First-principles data

scission of surface-bound SiH₃SiHSiH₃ into surface-bound SiH₃SiH and SiH₃ on the Co/Si termination of CoSi(100) by harmonic transition-state theory on RPBE//rev-vdW-DF2 -> log10 of the forward rate constant in s⁻¹ (200 °C) 2.5, log10 of the forward rate constant in s⁻¹ (300 °C) 4.3, log10 of the forward rate constant in s⁻¹ (400 °C) 5.6, log10 of the backward rate constant in s⁻¹ (300 °C, per site at unit coverages) 8.2